First-principles data

Within r2SCAN+D3(BJ), the (010) surface of CaLa2Zn (Immm) (10.8 Å film) is found to have a density of states within about 0.2 eV of the Fermi energy of 1.083 states/eV per atom. the tetragonal Ru1 Y1 Zn2(100) surface (I4/mmm, No. 139) (t_film = 8.0 Å) was studied in OFR2, where its WF equals 3.59 eV. Within PBEsol, orthorhombic Ag1 Au1 La2 Mg4 (Amm2, No. 38) is found to have a density of states within about 0.2 eV of the Fermi energy of 0.643 states/eV per atom, a VRH shear modulus G of 25.89 GPa, a Young's modulus E in the Hill approximation of 66.87 GPa, a Voigt-Reuss-Hill Poisson ratio ν_VRH of 0.291, a speed of sound (longitudinal, polycrystalline) of 3.882 km s⁻¹ and a speed of sound (shear waves, polycrystal) of 2.107 km s⁻¹. the orthorhombic Rh2 Ta1(010) surface (Cmmm, No. 65) (t_film = 11.9 Å) was studied in MVS, where its WF equals 4.73 eV. monoclinic Al2 Na4 Sc2 Se3 Te5 (Cm, No. 8) was studied in HSE06, where its V/N equals 26.0 Å^3/atom. tetragonal Co1 O2 Rb5 Te1 (P4/mmm, No. 123) was studied in HSE06, where its computed energy separation between the highest filled and lowest empty states equals 1.903 eV and its maximum spin magnetic moment on a single atom equals 1.859 Bohr magnetons. Ge replacing Ti in cubic Pt1 Ti3 (Pm3̄n, No. 223) (1 out of 24) was studied in SOGGA, where its density of states within about 0.4 eV of the Fermi energy equals 1.159 states/eV per atom. An ultrathin sheet of orthorhombic In1 Sb1 Se3 (Cmc2₁, No. 36) (1 layer thick) was studied in rVV10, where its hole effective mass (harmonic mean over directions) equals 0.364 m0.